## NbTaAl (P63/mmc)
MN12-SX results
density of electronic states g(E) within roughly 0.4 eV on either side of the Fermi level: 0.513 states/eV per atom